Calculated properties

r2SCAN meta-GGA predicts that P replacing Co at the Σ5 (310) symmetric tilt boundary about [001] in fluorite-structured CoSi$_2$ (substituted for Co where the boundary is most open, one solute atom per 0.89 nm² of grain boundary) (remark: not checked against measurements) has a bulk-to-segregation-site energy difference for the solute, substitutional in bulk CoSi$_2$ as reference (negative = exothermic segregation) of 0.40 eV.